Formula	Space group	Method	Result
B4 Ni1 Y1	#65	r2SCAN meta-GGA	Y-4d N(EF) per eV per Y atom 0.32; Ni-3d N(EF) per eV per Ni atom 0.81; B-2p N(EF) per eV per B atom 0.19
Pt3 Rh2 Ta3	#71	r2SCAN meta-GGA	Ta-5d N(EF) per eV per Ta atom 0.73; Rh-4d N(EF) per eV per Rh atom 0.50; Pt-5d N(EF) per eV per Pt atom 0.35
Ni5 Rh1 Zr2	#55	r2SCAN meta-GGA	Zr-4d N(EF) per eV per Zr atom 0.13; Ni-3d N(EF) per eV per Ni atom 0.57; Rh-4d N(EF) per eV per Rh atom 0.54
As3 Mg5 N2 Sr2	#139	r2SCAN meta-GGA	Sr-4d N(EF) per eV per Sr atom 0.14; As-4s N(EF) per eV per As atom 0.002; As-4p N(EF) per eV per As atom 0.87; N-2p N(EF) per eV per N atom 0.53
Al6 Ga12 In1	#166	r2SCAN meta-GGA	In-5s N(EF) per eV per In atom 0.098; In-5p N(EF) per eV per In atom 0.40; Ga-4s N(EF) per eV per Ga atom 0.080; Ga-4p N(EF) per eV per Ga atom 0.27; Al-3p N(EF) per eV per Al atom 0.18
K1 Se8 Ti5	#12	r2SCAN meta-GGA	Ti-3d N(EF) per eV per Ti atom 1.02; Se-4p N(EF) per eV per Se atom 0.065
Ge1 Mg1 Ru1	#129	r2SCAN meta-GGA	Ru-4d N(EF) per eV per Ru atom 0.70; Ge-4s N(EF) per eV per Ge atom 0.003; Ge-4p N(EF) per eV per Ge atom 0.16
Sc3PdZn3Ge2	P-62m	r2SCAN meta-GGA	Sc-3d N(EF) per eV per Sc atom 0.64; Pd-4d N(EF) per eV per Pd atom 0.073; Zn-3d N(EF) per eV per Zn atom 0.009; Ge-4s N(EF) per eV per Ge atom 0.006; Ge-4p N(EF) per eV per Ge atom 0.13
CaMgZnGa	F-43m	r2SCAN meta-GGA	Ca-3d N(EF) per eV per Ca atom 0.25; Zn-3d N(EF) per eV per Zn atom 0.004; Ga-4s N(EF) per eV per Ga atom 0.019; Ga-4p N(EF) per eV per Ga atom 0.37
Ag1 Rh4 Sb3 Sr2	#115	r2SCAN meta-GGA	Sr-4d N(EF) per eV per Sr atom 0.43; Rh-4d N(EF) per eV per Rh atom 0.76; Ag-4d N(EF) per eV per Ag atom 0.11; Sb-5s N(EF) per eV per Sb atom 0.044; Sb-5p N(EF) per eV per Sb atom 0.57
Cu2 Pd1 Te4	#74	r2SCAN meta-GGA	Cu-3d N(EF) per eV per Cu atom 0.29; Pd-4d N(EF) per eV per Pd atom 0.31; Te-5s N(EF) per eV per Te atom 0.023; Te-5p N(EF) per eV per Te atom 0.73
Co1 Mn1	#25	r2SCAN meta-GGA	Mn-3d N(EF) per eV per Mn atom 0.36; Co-3d N(EF) per eV per Co atom 0.62
Ga1 La1 Rh2 Si1	#107	r2SCAN meta-GGA	La-5d N(EF) per eV per La atom 0.89; La-4f N(EF) per eV per La atom 0.078; Rh-4d N(EF) per eV per Rh atom 0.32; Ga-4s N(EF) per eV per Ga atom 0.034; Ga-4p N(EF) per eV per Ga atom 0.36; Si-3p N(EF) per eV per Si atom 0.29
Ca1 Pd1 Si1	#44	r2SCAN meta-GGA	Ca-3d N(EF) per eV per Ca atom 0.26; Pd-4d N(EF) per eV per Pd atom 0.22; Si-3p N(EF) per eV per Si atom 0.52
Cu3 O12 Rh4 Y1	#204	r2SCAN+U	Y-4d N(EF) per eV per Y atom 0.020; Cu-3d N(EF) per eV per Cu atom 0.013; Rh-4d N(EF) per eV per Rh atom 0.43; O-2p N(EF) per eV per O atom 0.12
Ca1 Pd3 Sn2	#12	r2SCAN meta-GGA	Ca-3d N(EF) per eV per Ca atom 0.34; Pd-4d N(EF) per eV per Pd atom 0.26; Sn-5s N(EF) per eV per Sn atom 0.055; Sn-5p N(EF) per eV per Sn atom 0.63